Formula	Space group	Case	Method	Conduction band minimum below the vacuum level [eV]
CaHOF	Pmn21	(100) surface, film 5.3 angstroms in thickness	r²SCAN+rVV10	1.1
AsSBr	P21/m	2D sheet, 1L	DFT (LDA)	4.9
SrPdTe (strontium palladium telluride)	I41md	(110) surface, film 18.8 angstroms in thickness	DFT-HSE06	3.1
Ag2GeTe3	Cc	(010) surface, film 13.3 angstroms in thickness	DFT-HSE06	4.5